Q: What does r2SCAN give for the (0001) surface of CuSnAsTe (space group R3m)?
A: The ΔE_H* (r2SCAN) is 0.49 eV.

Task: estimate the r2SCAN result for Al1 Re2 (space group I4/mmm).
Answer: shear modulus of elasticity 154 GPa and Young's modulus 390 GPa

Q: What does the study of adsorption in HSE06+D4 (starting from r²SCAN's structures) give for the Be1 Mg1 P4 Sn2(100) surface (space group I-4)?
A: The CO adsorption energy (HSE06+D4) is -1.00 eV.

Task: estimate the r²SCAN+rVV10 result for Ca3 Tl5 (space group Cmcm).
Answer: shear modulus of elasticity 15 GPa and Young's modulus 40 GPa

Task: estimate the G0W0 from r²SCAN (with r²SCAN's spin-orbit coupling added) result for Cs1 Sb1 (space group P2_12_12_1).
Answer: computed minimum direct band gap (G0W0+SOC) 1.42 eV and computed minimum direct gap minus fundamental gap from G0W0 with spin-orbit coupling 0.00 eV

Q: What does an optimally tuned hybrid (PBE-based, with a spin-orbit correction) give for Na2Zn3F8 (space group C2/m)?
A: The computed Eg^dir − Eg (optimally tuned hybrid) is 0.16 eV.

Q: What does r2SCAN give for the Ti3 W1(001) surface (space group P2_1/m)?
A: The molecular H2O adsorption energy (DFT, r2SCAN) is -0.85 eV.

Task: estimate the r2SCAN result for Ag1 Li8 O24 Ta7 (space group P1).
Answer: formation energy -2.5 eV per atom

Task: estimate the r²SCAN+rVV10 result for Cs1 Sc1 Se2 (space group R-3m).
Answer: shear modulus of elasticity 27 GPa and Young's modulus 68 GPa

Task: estimate the r2SCAN result for Mg3Pt2Al (space group Fd-3m).
Answer: B0 109 GPa

Q: What does the study of doping limits (r²SCAN, against HSE06's band edges) give for 8H-SiC (space group P6_3mc)?
A: The n-type dopability limit below the conduction-band minimum (CBM) is -1.82 eV and the p-type dopability limit above the valence band edge is -0.64 eV.

Task: estimate the derived from HSE06+D3, and from the study of doping limits (r²SCAN, against HSE06's band edges) result for Ge2 N3 Na1 (space group Cmc2_1).
Answer: energy difference between the n-type and p-type doping limits 3.65 eV